Calculations on tetragonal ZnBeTe2 in P-4m2 (gap: HSE06, wavelength: 589, thickness: 500) with r²SCAN with spin-orbit coupling, by independent particles and with the shift to HSE06's gap, at 589 nm yield a refractive index at 589 nm, if that lies below the direct gap with spin-orbit coupling of 2.89 and a birefringence at 589 nm, if that lies below the direct gap with spin-orbit coupling of 0.017. With r²SCAN with spin-orbit coupling, by independent particles and with the shift to HSE06's gap, at 589 nm, we obtain for monoclinic Pb2Ti3O8 in C2/m (gap: HSE06, wavelength: 589, thickness: 500) a refractive index at 589 nm, if that lies below the direct gap with spin-orbit coupling of 2.42 and a birefringence at 589 nm, if that lies below the direct gap with spin-orbit coupling of 0.090.